ordered GaP₀.₈Sb₀.₂ (010) [Cm, No. 8], film thickness 7.9 Å | PBEsol | surface energy: 0.7 J/m²
Ba₂NiF₆ [P-3m1, No. 164] | LDA+U | magnetic moment: 0.2 μB per atom
Rb₄SbAsSn₂H₂ [Pm, No. 6] | r2SCAN | hole mass (harmonic mean over directions): 0.495 m_e | energy of mixing from Rb2SbSnH and Rb2AsSnH in the P21/m structure: 5.962 meV/atom
LaFAt₂ [R3m, No. 160], 2D sheet, 4-layer | r²SCAN+D3(BJ) (remark: doubtful: the result may have an error that comes from the set-up or the analysis) | ionization energy: 6.0 eV
HfTi₂N₂ (010) [Immm, No. 71], film thickness 4.1 Å | r2SCAN | density of states within about 0.2 eV of the Fermi level: 0.733 states/eV per atom
Mn₃Al₂B₂ (100) [Cmmm, No. 65], film thickness 4.3 Å | HSE06 | computed band gap: 0.0 eV
AcLaS₄ (010) [Cm, No. 8], film thickness 7.7 Å | r2SCAN | surface energy: 0.6 J/m²
Fe5Co4 [I4/mmm], (100) surface, 8.4 Å film | r2SCAN | work function: 3.9 eV
Rh₂CoSn [I4/mmm, No. 139] | PBEsol+DMFT | largest lasting moment of a d shell in the paramagnet: 1.772 μB | largest instantaneous moment of a d shell: 1.952 μB
PtAu2 [I4/mmm], Fe substituting for Pt, 1 in 9 | r²SCAN+rVV10 | spin polarisation near the Fermi level: -16.51 % | largest spin moment on one atom: 3.573 μB
CoNi₃Cu₂ [P3m1, No. 156] | HSE06 (remark: doubtful: it includes the strain energy of another functional's geometry) | formation energy: 0.0 eV per atom
Nb5Si3 [P63/mcm], Na substituting for Nb (8-fold site), 1 in 20 | PET-OMat-S (machine-learned potential) | substitution energy: 2.7 eV
V₅Al₂ [C2/m, No. 12] | r2SCAN | density of states within about 0.2 eV of the Fermi level: 1.036 states/eV per atom
CaCdCu4O6 [Pmm2] | OFR2 | density of states within about 0.4 eV of the Fermi level: 0.290 states/eV per atom
ordered In₀.₅Ga₀.₅P₀.₅Sb₀.₅ [P3m1, No. 156], As at the Sb position, substitution level 1/9 | r2SCAN | lattice constant a: 4.225 Å | lattice constant c: 6.955 Å | mean distance from the doped site to its 4 nearest neighbours: 2.538 Å | change in volume per atom: -1.278 %
Mg₂V₂O₇ (magnesium pyrovanadate) [C2/c, No. 15] | HSE06 | computed widest gap near the Fermi level: 4.835 eV | computed gap between filled and empty levels: 4.835 eV